First-principles data

According to transition-state theory on ωB97M-V//r²SCAN+rVV10, H2O adsorbed on a full inhibitor layer of HCOOH (bound by HCOOH + OH* → CHO2* + H2O; 6.7 per nm²) on amorphous HfO2 with 6.7 OH per nm² (1.19 nm² cell) (remark: r2SCAN+rVV10 missed its lab check on layers' densities and losses; one patch of a glass that a learned potential made) has an Arrhenius E<sub>des</sub> for intact molecular desorption at 250 °C of 0.61 eV, a log10(k<sub>des</sub>/s⁻¹) for molecular desorption at 150 °C of 9.3, a log10(k<sub>des</sub>/s⁻¹) for molecular desorption at 250 °C of 10.7, a log10(k<sub>des</sub>/s⁻¹) for molecular desorption at 350 °C of 11.6 and a log10(k<sub>des</sub>/s⁻¹) for molecular desorption at 450 °C of 12.3. According to transition-state theory on optB88-vdW//r²SCAN+rVV10, RuO4 adsorbed on α-cristobalite SiO<sub>2</sub>(101) surface with 4.9 Si-H groups per nm² (1.63 nm² cell) (remark: not checked against measurements; a lower, reacted state exists) has an Arrhenius E<sub>des</sub> for intact molecular desorption at 250 °C of 0.25 eV, a log10(k<sub>des</sub>/s⁻¹) for molecular desorption at 150 °C of 11.9, a log10(k<sub>des</sub>/s⁻¹) for molecular desorption at 250 °C of 12.5, a log10(k<sub>des</sub>/s⁻¹) for molecular desorption at 350 °C of 12.9 and a log10(k<sub>des</sub>/s⁻¹) for molecular desorption at 450 °C of 13.2. According to transition-state theory on r²SCAN+rVV10, MoCl5 adsorbed on a full inhibitor layer of butanoic acid (bound by nPrCOOH → C4H7O2* + ½ H2; 5.6 per nm²) on bare TiN(100) (1.78 nm² cell) (remark: not checked against measurements; each molecule is taken to wait as the bound ion; the adsorbed precursor is ionized, so this holds only at about one per cell; with estimated vibrations) has an Arrhenius E<sub>des</sub> for intact molecular desorption at 400 °C of 1.67 eV, a log10 of the prefactor of molecular desorption in s⁻¹ at 400 °C of 16.8, a log10(k<sub>des</sub>/s⁻¹) for molecular desorption at 250 °C of 0.7, a log10(k<sub>des</sub>/s⁻¹) for molecular desorption at 400 °C of 4.3 and a log10(k<sub>des</sub>/s⁻¹) for molecular desorption at 550 °C of 6.6. According to transition-state theory on rev-vdW-DF2//r²SCAN+rVV10, HfCl4 adsorbed on a full inhibitor layer of benzenethiol (bound by PhSH → C6H5S* + ½ H2; 1.9 per nm²), less one molecule per cell, on bare Ru(0001) (1.57 nm² cell) (remark: not checked against measurements; with estimated vibrations) has an Arrhenius E<sub>des</sub> for intact molecular desorption at 250 °C of 2.46 eV, a log10(k<sub>des</sub>/s⁻¹) for molecular desorption at 150 °C of -11.8, a log10(k<sub>des</sub>/s⁻¹) for molecular desorption at 250 °C of -6.1 and a log10(k<sub>des</sub>/s⁻¹) for molecular desorption at 350 °C of -2.3.